Computed values

Ca3PbTi4O12 (Pm)
functional: r²SCAN
mass density: 5.13 g/cm³
formation energy ΔEcp relative to the most competing phases: 19 meV atom⁻¹
cohesive energy Ec: 6.30 eV/atom

As7Ca8F8Mg8O32Sb (C2, monoclinic), (110) face
functional: r²SCAN
surface formation energy: 1.0 J/m2